When NaTiO(BO3) in P-6c2 is calculated with HSE06, the calculated minimum direct energy gap is 4.59 eV.
When CsLiRe2O8 in P-3m1, #164 is calculated with DD-r²SCANH with spin-orbit coupling, the DD-r2SCANH minimum direct gap minus fundamental gap is 0.00 eV.
We ran HSE06 on RbVB2O6 in Pna21 and found that its calculated minimum direct energy gap is 4.08 eV.
When SbAsO3 in C2/c, #15 is calculated with r²SCAN+rVV10, the density ρ is 4.93 g/cm^3, the decomposition energy ΔE_d (compound minus competing phases) is 35 meV/atom and the cohesion energy is 4.24 eV atom⁻¹.
When BaSnS2 in P21/c, #14 is calculated with r²SCAN+rVV10, the m_e* is 0.39 m_e.
We ran HSE06 on CaHfO3 in R3c, #161 and found that its calculated band gap E_g is 6.4 eV.
When Ba3Ti3O6(BO3)2 in P-62m, #189 is calculated with HSE06, on the structure from r²SCAN, the electronic contribution to the relative permittivity at the HSE06 level is 4.21.
We ran r²SCAN+D4 on As2Kr in P63/mmc, #194 and found that its m_e* is 0.34 m_e.